Crystal  Symmetry  Theory  Remark  Result
rhombohedral HfIr3H  R3m  DFT-r2SCAN  -  average volume per atom 12.9 A^3/atom
triclinic GaZr2TaO8(110) surface  P-1  DFT-r2SCAN  perhaps lowered by a distortion  surface energy per unit area 1.03 J m-2
monoclinic dysprosium oxymolybdate (Dy2MoO6)  C2/c  r2SCAN+U  -  bulk modulus K 132 GPa
monoclinic Ti3VN3(31-1) surface  Cm  DFT-PBEsol  -  surface energy per unit area 1.75 J m-2